Simulation summary

Compound & Symmetry & Case & Theory & Remark & Result \\
\hline
Cu$_{3}$AsS$_{4}$ & I-42m & In replacing Cu (InCu) (site 1 of 2), site fraction 1/12 & HSE06 & doubtful: the run may have ended in a false, metastable or unconverged electronic or spin state & substitution energy 1.01 eV \\
Mg3HgTe4 & P-43m & Ga substituting for Hg, 1 in 4 & r2SCAN+D4 & - & substitution energy 0.48 eV \\
monoclinic CrScNa$_{2}$Se$_{4}$ & P2/m & neutral Na vacancy (site 2 of 2), 32-atom supercell & PBEsol+DMFT & - & largest lasting moment of a d shell in the paramagnet 3.257 μB; largest instantaneous moment of a d shell 3.462 μB \\
SrLa$_{3}$Ag$_{2}$Zn$_{2}$ & Cm & - & GGA-PBEsol & - & density 6.586 g/cm³; mean distance to the nearest neighbour 3.002 Å; lattice constant a 7.728 Å; lattice constant b 9.468 Å; lattice constant c 6.306 Å; β of the conventional cell 111.6 ° \\